First-principles data

tetragonal rutile SnO2, substitutional gold impurity at the tin site (Au_Sn), charge -1, spin 1, about D2h symmetry, nucleus: Sn with 6 O at 2.02 to 2.07 Å, 3.72 Å from the atom with the most spin, mean of 4 alike / r²SCAN on HSE06 geometries (remark: the ground state is unsure; the isotropic part lacks core polarization) / a_iso(¹¹⁹Sn): -31.1 MHz / ¹¹⁹Sn dipolar hyperfine coupling T (A∥ = a_iso + 2T): -2.76 MHz